CsAsTe2 (R3m, rhombohedral) was studied in AK13 (remark: doubtful), where its harmonic mean of the directional hole effective masses equals 1.519 m₀.
Within vdW-DF3-opt1, Cs3RbTe2 (cesium rubidium telluride) (P-4m2, tetragonal) is found to have a bulk modulus K of 12 GPa.
Within GGA-PBEsol, Al4InP3Sb2 (R3m, rhombohedral) (remark: without LO-TO splitting) is found to have a top zone-centre optical mode of 443 1/cm.
Within GGA-PBEsol, CoMoF6 (cobalt molybdenum fluoride) (R-3, rhombohedral) (remark: not the ground state; doubtful) is found to have a D(E) averaged from about 0.2 eV below to about 0.2 eV above EF of 1.361 states/eV per atom and a spin polarisation in the vicinity of the Fermi level of 34.88 %.